When a (101) slab of tetragonal PtRh4Ta5 (P4/mmm) (5.6 Å film) is calculated with HSE06 hybrid DFT, the theoretical band gap is 0.0 eV. When a P dopant on a Mg site (PMg) in wurtzite magnesium telluride (1 in 24) is calculated with DFT (PBEsol), the net spin magnetic moment per cell is 1 Bohr magnetons and the largest on-site spin moment is 0.445 Bohr magnetons. When the (100) surface of ScTiN (Pnma) (10.6 Å film) is calculated with vdW-DF-cx (remark: doubtful: the cells may differ in a second way, such as a distortion that only some of them made, so their differences needn't come from the stated change), the E_vac − EF is 3.5 eV. When a neutral Al-on-Fe antisite defect (AlFe) in trigonal AlFeNaH6 (P312) (72-atom cell) is calculated with HSE06 hybrid DFT, the theoretical largest spacing between adjacent energy levels near the Fermi level is 3.331 eV and the theoretical HOMO-LUMO gap is 0.000 eV. We ran r2SCAN meta-GGA on a (101) slab of tetragonal AgTiZr (P4/nmm) (9.7 Å film) and found that its E_vac − EF is 3.8 eV. We ran r²SCAN+D3(BJ) on a Bi dopant on a Mg site (BiMg) (site 1 of 2) in rhombohedral CdMgTe2 (R3m) (1 in 8) and found that its net spin magnetic moment per cell is 1 Bohr magnetons and its largest on-site spin moment is 0.419 Bohr magnetons. We ran SCAN+rVV10 on IrPt2NiAl4 (Fmm2) and found that its near-Fermi-level density of states (DOS, window half-width ≈ 0.4 eV) is 0.322 states/eV per atom. When a neutral In-on-As antisite defect (InAs) (site 3 of 5) in monoclinic AlIn7As5Sb3 (Pm) (32-atom cell) is calculated with DFT (PBEsol) (remark: doubtful), the net spin magnetic moment per cell is 0.294 Bohr magnetons and the largest on-site spin moment is 0.035 Bohr magnetons. We ran DFT (PBEsol) on Ti4TaMo3C6 (P1) and found that its near-Fermi-level density of states (DOS, window half-width ≈ 0.4 eV) is 0.432 states/eV per atom and its ΔH_mix relative to Ti2Ta2C3 (C2/m) and Ti2Mo2C3 (C2/m) is 2.705 meV/atom. We ran HSE06 hybrid DFT on a (110) slab of tetragonal Sn2InAg (P4/mmm) (11.7 Å film) and found that its theoretical band gap is 0.0 eV. When a neutral vacant Nb site (VNb) (next to 4 Nb and 4 Ta) in monoclinic Nb8Ta3 (C2/m) (33-atom cell, Ta-rich) is calculated with HSE06 hybrid DFT (remark: doubtful: it includes the strain energy of another functional's geometry), the formation energy E_f is 3.1 eV. When hexagonal TiSc2B6 (P6/mmm) is calculated with DFT (PBEsol), the c33 is 407.9 GPa, the c44 is 223.6 GPa, the Poisson's ratio νH in the Hill approximation is 0.115, the polycrystalline P-wave velocity is 11.40 km/s, the transverse wave speed cT in a polycrystalline solid is 7.521 km/s and the ΘD (elastic) is 1165 K. When hexagonal Ga4MgSr (P6/mmm) is calculated with SevenNet-0 (machine-learned potential) (remark: without LO-TO splitting), the ω_max(Γ) is 134 1/cm. We ran SCAN on spinel cadmium aluminum oxide and found that its volume is 10 Å³/atom. When the (110) surface of Ir3Co4Pt (P4mm) (5.6 Å film) is calculated with DFT (PBEsol), the total magnetic moment per atom is 0.8 Bohr magnetons per atom. When a sheet of ZrW2O8 is calculated with HSE06 hybrid DFT, the ionization potential is 10.1 eV.